Formula & Case & Theory & Remark & Common logarithm of the net per-site reaction rate in s⁻¹ at 150 °C, competition from other reactions ignored & Common logarithm of the net per-site reaction rate in s⁻¹ at 250 °C, competition from other reactions ignored & Common logarithm of the net per-site reaction rate in s⁻¹ at 350 °C, competition from other reactions ignored & Common logarithm of the net per-site reaction rate in s⁻¹ at 450 °C, competition from other reactions ignored \\
\hline
dried amorphous SiO2, with strained, exposed Si and 1.4 free OH per nm² & reaction Ge2H6 → Ge2H5* + H* (with the H going to the surface's O, opening one of the surface's Si-O bonds), 1.45 nm² cell, gas at 10 Pa & transition-state theory on HSE06-D3(BJ)//r²SCAN+rVV10 & r2SCAN+rVV10 missed its lab check on sticking probabilities; one patch of a glass that a learned potential made; the slab has a lower form & -7.9 & -6.2 & -5.1 & -4.2 \\